{"formula": "CuBa₂Si₂O₇", "sg": "P4̄2₁m, tetragonal", "xc": "LDA", "theoretical energy band gap [eV]": 0.00}
{"formula": "AlB2-type manganese diboride", "sg": "P6/mmm, hexagonal", "case": "In replacing Mn (In_Mn), 1 of 8 replaced", "xc": "GAM", "remark": "doubtful: it relaxed to a cell whose proportions differ from the given one's by over 8%", "electronic DOS in a window of about ±0.4 eV centered on the Fermi energy [states/eV per atom]": 0.258, "electron spin polarization in an energy window around EF [%]": -6.57, "net spin magnetization integrated over the cell [Bohr magnetons]": 3.804, "maximum local spin moment [Bohr magnetons]": 2.628}